DFT results

Formula; Symmetry; Functional; Surface formation energy [J m-2]
Mg₂Ag₆Ga₃(012) surface; No. 2; r2SCAN; 0.84